First-principles data

| Formula | Space group | Case | Theory | Remark | Result |
|---|---|---|---|---|---|
| w-aluminium nitride | - | (Ti_Al–Hf_Al) defect complex, charge 0, spin 1, about C1 symmetry, nucleus: Al with 4 N at 1.85 to 1.90 Å, 3.15 Å from the atom with the most spin | PBEsol on HSE06 geometries | - | ²⁷Al CQ 2.54 MHz; local spin population from Voronoi analysis 0.011 electrons |
| alpha-aluminium oxide | R-3c | (Cu_i–La_Al) defect complex, charge 0, spin 1/2, about C1 symmetry, nucleus: Al with 5 O at 1.81 to 1.99 Å and 1 Cu at 2.17 Å, 2.17 Å from the atom with the most spin | HSE06 hybrid DFT | this charge is never the stable one | ²⁷Al CQ -12.1 MHz; nuclear quadrupole coupling asymmetry η 0.48; local spin population from Voronoi analysis 0.196 electrons; atomic s spin population ρs (PAW sphere) 0.058 electrons; integrated p spin density inside the atomic PAW sphere 0.061 electrons; d-projected spin magnetization within the atom's PAW sphere 0.017 electrons |